Calculated properties

Task: estimate the GGA-PBE result for a (100)-oriented film of GaAlO3 (thickness t ≈ 12 Å (ordered-cell indices), Sc substitution at the outermost Al sites).
Answer: ionization energy 6.5 eV

Task: estimate the DFT-LDA result for the (010) surface of CdZn2SSe2 (Cm) (4.1 Å film).
Answer: ionization energy 6.1 eV

Task: estimate the PBE+D3 result for a freestanding sheet of MgSnBr6.
Answer: ionization energy 7.3 eV

Task: estimate the HSE06@PBE result for the (11-20) surface of w-BN (thickness t = 8.9 Å).
Answer: ionization energy 7.5 eV

Q: What does DFT-LDA give for the (100) surface of GeSi5 (Imm2) (H-terminated 7.8 Å slab)?
A: The ionization energy is 4.8 eV.

Q: What does GGA-PBE give for the (010) surface of IrSbTe (Pca21) (12.8 Å film)?
A: The ionization energy is 4.9 eV.

Task: estimate the PBE0@PBE result for a (110)-oriented film of AlAs (thickness t ≈ 14 Å).
Answer: ionization energy 6.1 eV

Q: What does HSE06 hybrid DFT give for a freestanding sheet of BiSbSeTe2?
A: The ionization energy is 5.5 eV.